## MnGe in P213, -2% biaxial strain in the (111) plane
GGA-PBEsol results
a-axis length: 4.641 Å
ρ: 8.485 g cm⁻³
average nearest-neighbor distance: 2.367 Å
smallest first-neighbour distance of germanium: 2.353 Å
longest Ge–neighbour distance in the first coordination sphere: 2.929 Å
ε_⊥ (normal to the (111) plane): 1.407 %
measured: unstrained MnGe (B20 (FeSi type), P213): a = 4.795 Å (X-ray powder diffraction)

## Ga3Pt5 in Pbam, no. 55, [001] axis strained uniaxially by -3%
LDA (VWN) results
DOS within ~0.4 eV of E_F: 0.287 states/eV per atom

## Ti5Fe4Rh in P4/mmm
TM results
DOS within ~0.2 eV of E_F: 0.582 states/eV per atom
spin polarization ratio near the Fermi energy: 34.89 %
largest single-site spin moment (m_max): 0.499 μ_B

## AcCsSe2 in P63/mmc, no. 194
r²SCAN results
C33: 50.48 GPa
C44: 16.20 GPa
Poisson's ratio (Voigt–Reuss–Hill average): 0.268
v_L (polycrystal): 3.123 km/s
polycrystalline transverse sound velocity: 1.758 km/s
θ_D^el: 171.9 K

## 1T-silicon ditelluride, [11-20] axis strained uniaxially by +3%
rVV10 results
volume: 28.9 Å^3/atom

## ZnMg3Cd4S2Te6 in Cm, no. 8, [010]–[100] shear strain: +3%
r²SCAN results
conduction-band effective mass: 0.16 m0

## Fe11Si in Cmmm, no. 65, at a pressure of 9 GPa
r²SCAN results
calculated E_gap: 0.00 eV

## Al3GaAs2P2 in Pm, no. 6, [010] axis strained uniaxially by -4.5%
SevenNet-0+D3(BJ) (machine-learned potential) results
ΔE vs. the undeformed cell: 11.73 meV/atom
uniaxial normal stress (compression negative): -3.768 GPa

## GaSCl in R3m, on the lattice of AlSCl
M06-HF results
calculated direct band gap: 9.817 eV

## Al5Ga3N7Sb in P3m1, no. 156
GGA-PBEsol results
DOS within ~0.4 eV of E_F: 0.085 states/eV per atom

## GdSBr in P4/nmm
DFT-LDA results
largest single-site spin moment (m_max): 6.868 μ_B

## InSeCl7 in P1
TM results
calculated E_gap: 3.13 eV

## HgLi2SiSe4 in I-42m, no. 121
vdW-DF2 results
formation energy: -0.72 eV per atom

## keatite (silica) in P43212, no. 96, [001]–[110] shear strain: +1.2%
SOGGA11 results
conduction-band effective mass: 0.57 m0
measured: SiO2 (amorphous): electron mass 0.5 m_e (film, tunnelling effective mass, thermally grown thin oxide, Fowler-Nordheim tunnelling)

## NiFe2B2 in P4/mbm, no. 127
DFT-LDA results
remark: doubtful
formation energy: -0.38 eV per atom

## Cu2Rh7Sr3 in R-3m, no. 166, at a pressure of 10 GPa
r²SCAN results
volume: 16.6 Å^3/atom

## PoSbBr in P3m1, no. 156
r2SCAN+D3(BJ) results
bulk modulus B: 28 GPa

## CAuClSe in Cmcm, -0.5% biaxial strain in the (010) plane
r2SCAN0 results
calculated E_gap: 3.83 eV

## Au3Sr4Sb in I4/mmm, no. 139
r2SCAN+SOC results
volume: 29.0 Å^3/atom

## TiCu2Se2Te in Imm2, no. 44, +3% biaxial strain parallel to (001), zero out-of-plane strain
HSE results
calculated direct band gap: 1.572 eV
ΔE vs. the undeformed cell: 12.19 meV/atom
mean in-plane stress (negative in compression): 3.110 GPa

## Pd6Cd2B in Fm-3m, no. 225
PET-MAD-S 1.6 (machine-learned potential) results
volume: 15.0 Å^3/atom

## NiPtFeMn in P4mm, no. 99
GGA-PBEsol results
remark: not the ground state
volume: 12.8 Å^3/atom

## K2Li2SeTe in P4mm
r²SCAN results
calculated direct band gap: 3.014 eV

## Au2KAsO4 in I222, no. 23
MACE-MPA-0 (machine-learned potential) results
lowest optical phonon frequency at Γ (imaginary shown as negative): 30.48 cm⁻¹